Computed values

PET-OMat-S (machine-learned potential) run on monoclinic CuAuAgZn4 in P2/m finished: Debye temperature from elastic wave velocities = 212.7 K